| Formula | Space group | System | Functional | Remark | me* [m_0] | lab value |
|---|---|---|---|---|---|---|
| CdTe (cadmium telluride) | - | -2.4% (001) biaxial strain | WC | - | 0.05 | unstrained CdTe (zincblende, F-43m): electron mass 0.1 m_e |
| B1 Ga1 N1 P1 | P3m1 | +3% (0001) biaxial strain | PBE | - | 0.23 | - |
| C2 Si1 Zr1 | P3m1 | under uniaxial strain of -1.2% in the [11-20] direction | PBEsol | doubtful | 0.21 | - |
| K₂Te (potassium telluride) | Fm-3m | +2% (001) biaxial strain | PBE+D3 | - | 0.30 | - |
| ordered Ga₀.₅Al₀.₅N | P3m1 | - | optB88-vdW | - | 0.23 | - |
| 2H-germanium carbide | - | P = 3 GPa | TPSS | - | 0.33 | - |
| rutile tin dioxide | P4₂/mnm | - | optB86b-vdW | - | 0.17 | electron mass 0.3 m_e (density-of-states) |
| B2 Ga1 P3 | I-4m2 | - | PBEsol | - | 0.33 | - |